CuScSeS [C2/m]
functional: a calculation of effective masses (r2SCAN on HSE06's structure, without spin-orbit coupling)
splitting between the spin-up and spin-down valence band maxima: 0.00 eV
mean m* of the heavier charge carrier (r²SCAN): 1.11 m0

ZnAl2S4 [Fd-3m]
functional: a calculation of effective masses (r2SCAN on HSE06's structure, without spin-orbit coupling)
splitting between the spin-up and spin-down valence band maxima: 0.00 eV

cadmium silicon diarsenide [P-42c, #112]
functional: a calculation of effective masses (r2SCAN on HSE06's structure, without spin-orbit coupling)
splitting between the spin-up and spin-down valence band maxima: 0.00 eV
mean m* of the heavier charge carrier (r²SCAN): 0.26 m0

BiGaTeO6 [P-31c, #163]
functional: a calculation of effective masses (r2SCAN on HSE06's structure, without spin-orbit coupling)
splitting between the spin-up and spin-down valence band maxima: 0.00 eV

chalcopyrite CuInS2 [I-42d]
functional: a calculation of effective masses (r2SCAN on HSE06's structure, without spin-orbit coupling)
splitting between the spin-up and spin-down valence band maxima: 0.00 eV
mean m* of the heavier charge carrier (r²SCAN): 1.04 m0

La3ONSe2 [C2/m, #12]
functional: a calculation of effective masses (r2SCAN on HSE06's structure, without spin-orbit coupling)
splitting between the spin-up and spin-down valence band maxima: 0.00 eV
mean m* of the heavier charge carrier (r²SCAN): 2.92 m0

SrLaCuS3 [Pnma]
functional: a calculation of effective masses (r2SCAN on HSE06's structure, without spin-orbit coupling)
splitting between the spin-up and spin-down valence band maxima: 0.00 eV
mean m* of the heavier charge carrier (r²SCAN): 1.11 m0

RhTe6Br3 [R-3c, #167]
functional: r2SCAN+D4
splitting between the spin-up and spin-down valence band maxima: 0.00 eV

wurtzite cadmium monoxide
functional: a calculation of effective masses (r2SCAN on HSE06's structure, without spin-orbit coupling)
splitting between the spin-up and spin-down valence band maxima: 0.00 eV
mean m* of the heavier charge carrier (r²SCAN): 1.69 m0

4H-stannic selenide
functional: a calculation of effective masses (r2SCAN on HSE06+D3's structure, without spin-orbit coupling)
splitting between the spin-up and spin-down valence band maxima: 0.00 eV

CdZnSi2As4 [I-4, #82]
functional: a calculation of effective masses (r2SCAN on HSE06's structure, without spin-orbit coupling)
splitting between the spin-up and spin-down valence band maxima: 0.00 eV
mean m* of the heavier charge carrier (r²SCAN): 0.41 m0

Li11Hf10O12N9 [Immm, #71]
functional: a calculation of effective masses (r2SCAN on HSE06's structure, without spin-orbit coupling)
splitting between the spin-up and spin-down valence band maxima: 0.00 eV
mean m* of the heavier charge carrier (r²SCAN): 0.56 m0

InGaO3 [R-3, #148]
functional: a calculation of effective masses (r2SCAN on HSE06's structure, without spin-orbit coupling)
splitting between the spin-up and spin-down valence band maxima: 0.00 eV

TiSnO3 [R-3, #148]
functional: a calculation of effective masses (r2SCAN on HSE06's structure, without spin-orbit coupling)
splitting between the spin-up and spin-down valence band maxima: 0.00 eV